Simulation summary

formula  symmetry  system  method  remark  result
Mo₂AsP  Pmc2₁, no. 26  (010)-oriented surface, d_slab = 6.4 Å  PBE  -  density of states within about 0.2 eV of the Fermi level 0.694 states/eV per atom
Hf4NbC3N2  Imm2  (010) surface, 9.0 Å film  PBEsol  -  density of states within about 0.2 eV of the Fermi level 0.235 states/eV per atom
TiSiGe  Fdd2, no. 43  -  LDA  -  density of states within about 0.2 eV of the Fermi level 0.351 states/eV per atom
B20 MnSi  -  (001)-oriented surface, d_slab = 6.7 Å  BLYP  -  density of states within about 0.2 eV of the Fermi level 0.580 states/eV per atom; spin polarisation near the Fermi level -41.35 %; largest spin moment on one atom 2.836 μB
intermetallic Co₂NiAl  I4/mmm, no. 139  (100)-oriented surface, d_slab = 7.1 Å  PBE  -  density of states within about 0.2 eV of the Fermi level 1.278 states/eV per atom; spin polarisation near the Fermi level -67.22 %; largest spin moment on one atom 1.488 μB
LiPd2Sb  Fm-3m  (110) surface, 6.8 Å film  WC  -  density of states within about 0.2 eV of the Fermi level 0.351 states/eV per atom
LaRhSi₃ (lanthanum rhodium silicide)  I4mm, no. 107  (100)-oriented surface, d_slab = 8.5 Å  rev-vdW-DF2  doubtful: the k-mesh, or the interpolation on it, may be too coarse  density of states within about 0.2 eV of the Fermi level 0.452 states/eV per atom
MoGeSi  I4mm, no. 107  (110)-oriented surface, d_slab = 6.9 Å  PBE  -  density of states within about 0.2 eV of the Fermi level 0.709 states/eV per atom